Computed values

Calculations on HgP2 (No. 194) with r2SCAN+rVV10 yield an in-plane electron effective mass m*ab of 0.21 m0 and a c-axis electron effective mass of 0.27 m0.